Calculated properties

Compound; Case; Functional; Remark; E_seg,min (from a substitutional site in bulk CuAl₂, negative if bound) [eV]
Si on the Al site at the (101)[010] symmetric tilt grain boundary in θ-CuAl₂; areal solute density 1/0.92 nm⁻²; DFT-PBEsol; "not checked against measurements; a lower structure of the clean boundary exists"; -0.03